We ran r²SCAN with the coupling to phonons on SrPtIn3 (I4mm) and found that its γ (r2SCAN) is 7.72 mJ/(mol K²).